Calculated properties

HSE06-D3(BJ)//r2SCAN+rVV10 run on Si(111), with one H on each top Si atom, etch step (*Si)GeF3 + HCl(g) → *SiH + GeClF3(g) (HCl breaking the last Ge-Si back bond), 1.15 nm² cell (remark: not checked against measurements) finished: adsorption energy of the pre-reaction complex (negative if exothermic) = -0.28 eV, ΔE_rxn with reactants and products at infinite separation = 0.34 eV, ΔE (separated reactants → adsorbed products) = 0.05 eV, energy required to desorb the volatile reaction product = 0.29 eV